Calculated properties

- KCaBiCl$_6$ (space group #4), temperature: 900, bands: hse06, carriers: electrons, doping: 19: strained cells' stresses (r2SCAN) P-wave modulus M as provided to AMSET 26 GPa
- trigonal Te: strained cells' stresses (r2SCAN+rVV10) P-wave modulus M as provided to AMSET 46 GPa